DFT results

Electron carriers in As2TeSe2 (No. 160) was studied in HSE06 + spin-orbit coupling, where its Seebeck coefficient at 600 K (doping 1e+18 per cm³) equals -486 μV/K, its Seebeck coefficient at 600 K (doping 1e+19 per cm³) equals -304 μV/K, its Seebeck coefficient at 600 K (doping 1e+20 per cm³) equals -158 μV/K and its Seebeck coefficient at 600 K (doping 1e+21 per cm³) equals -89 μV/K.
ErTaO4 (P2/c) was studied in r²SCAN, where its static dielectric constant equals 16.0.
Within HSE06 + spin-orbit coupling, holes in MgHg3Se4 (P-43m) is found to have a Seebeck coefficient at 300 K (doping 1e+18 per cm³) of 510 μV/K, a Seebeck coefficient at 300 K (doping 1e+19 per cm³) of 314 μV/K, a Seebeck coefficient at 300 K (doping 1e+20 per cm³) of 137 μV/K and a Seebeck coefficient at 300 K (doping 1e+21 per cm³) of 47 μV/K.
Within HSE06 + spin-orbit coupling, stannite Cu2CdSnS4 is found to have a undoped Seebeck coefficient (600 K) of -577 μV/K and a undoped Seebeck coefficient (900 K) of -361 μV/K.
P-type carriers in La2Hf2O5S2 (No. 139) was studied in HSE06 + spin-orbit coupling, where its Seebeck coefficient at 900 K (doping 1e+18 per cm³) equals 674 μV/K, its Seebeck coefficient at 900 K (doping 1e+19 per cm³) equals 476 μV/K, its Seebeck coefficient at 900 K (doping 1e+20 per cm³) equals 285 μV/K and its Seebeck coefficient at 900 K (doping 1e+21 per cm³) equals 139 μV/K.
Hg2SnSiAs4 (I-4) was studied in r2SCAN+rVV10, where its mean phonon frequency (Hg) equals 61 cm-1, its mean phonon frequency (Sn) equals 132 cm-1, its mean phonon frequency (Si) equals 323 cm-1 and its mean phonon frequency (As) equals 172 cm-1.
EuBi2O4Cl (No. 123) (at 300 K) was studied in r²SCAN, where its median free path (heat carriers) equals 27 nm, its median speed (heat carriers) equals 2.2 km/s and its median lifetime (heat carriers) equals 13 ps.
AgBO2 (No. 9) was studied in r²SCAN, where its strongest Raman line equals 52 cm-1, its strongest Raman line percent of area equals 42, its strongest Raman line efficiency equals 120 ×10⁻⁹ per cm per sr, its total Raman efficiency equals 270 ×10⁻⁹ per cm per sr and its mean electronic permittivity equals 3.30.
Within HSE06 + spin-orbit coupling, LiIrSn4 (No. 140) is found to have a undoped Seebeck coefficient with scattering by density of states (300 K) of -3 μV/K, a undoped Seebeck coefficient with scattering by density of states (600 K) of 16 μV/K and a undoped Seebeck coefficient with scattering by density of states (900 K) of 33 μV/K.
NbIrS4 (No. 31) was studied in r2SCAN + spin-orbit coupling (remark: The undoped crystal's own electrons and holes change the coefficient by 10 μV/K or more up to 10¹⁸ per cm³ at 300 K, up to 10²⁰ at 600 K and up to 10²⁰ at 900 K, and the second set's often at heavier doping and lower temperature too. Those values, of which some even have their sign reversed, hang on the gap, and on giving electrons and holes the same relaxation time. r2SCAN usually makes a gap too narrow. HSE06 gives these bands a gap of 0.85 eV), where its undoped carriers of each sign (300 K) equals 1.1e+17 per cm³, its undoped carriers of each sign (600 K) equals 9.7e+18 per cm³ and its undoped carriers of each sign (900 K) equals 5.4e+19 per cm³.
Within r²SCAN, Sc4Rh7Ge6 (No. 229) is found to have a highest phonon frequency of 284 cm-1, a mean phonon frequency of 178 cm-1, a Debye temperature of the mean phonon frequency of 342 K, a widest phonon gap of 0 cm-1, a zero point energy of 33.1 meV/atom and an isochoric specific heat at 298 K of 0.297 J/(g K).
orthorhombic ZnSiO3 pyroxene was studied in r²SCAN, where its rms displacement along one axis at 0 K (Zn) equals 0.044 Å, its rms displacement along one axis at 0 K (Si) equals 0.041 Å and its rms displacement along one axis at 0 K (O) equals 0.057 Å.